DFT results

D022 tantalum trialuminide was studied in DFT-r2SCAN, where its shear strain γ at the maximum of the stress–strain curve equals 30 % and its ideal strength τ_max for (001)[100] shear equals 19.6 GPa.
Within DFT-r2SCAN, Ca2Pt12Si7 (space group P-3) is found to have a shear strain γ at the maximum of the stress–strain curve of 35 % and an ideal strength τ_max for (001)[100] shear of 7.08 GPa.
ThFeSi3 (space group I4mm) was studied in DFT-r2SCAN, where its shear strain γ at the maximum of the stress–strain curve equals 28 % and its ideal strength τ_max for (001)[100] shear equals 14.94 GPa.
CaNi4B4 (space group P42/n) was studied in DFT-r2SCAN, where its shear strain γ at the maximum of the stress–strain curve equals 25 % and its ideal strength τ_max for (001)[100] shear equals 11.6 GPa.
Within DFT-r2SCAN, Cr5SiB2 (space group I4/mcm) is found to have a shear strain γ at the maximum of the stress–strain curve of 22 % and an ideal strength τ_max for (001)[100] shear of 24.3 GPa.
NaCo4B4 (space group P42/n) was studied in DFT-r2SCAN, where its shear strain γ at the maximum of the stress–strain curve equals 20 % and its ideal strength τ_max for (001)[100] shear equals 16.9 GPa.